vapor-phase ligand metathesis of GaF₃ with GeH₄ giving GaHF₂ and GeH₃F
functional: ωB97X-D3(BJ)
r(Ga–F) of the reacting bond in the first reactant: 1.73 Å
Mayer bond order of the first reactant's reacting gallium–fluorine bond: 1.06
Hirshfeld charge of Ga in the first reactant: 0.83 e
Ge–H bond length (reacting bond, second reactant): 1.53 Å
Mayer bond index for the Ge-H bond that reacts in the second reactant: 0.96
Hirshfeld charge at the Ge center of the second reactant: 0.24 e

protonolysis reaction GaF₃(g) + H₂O₂(g) → Ga(OOH)F₂(g) + HF(g)
functional: ωB97X-D3(BJ)
r(Ga–F) of the reacting bond in the first reactant: 1.73 Å
Mayer bond order of the first reactant's reacting gallium–fluorine bond: 1.06
Hirshfeld charge of Ga in the first reactant: 0.83 e
H–O bond length (reacting bond, second reactant): 0.97 Å
Mayer bond index for the H-O bond that reacts in the second reactant: 0.98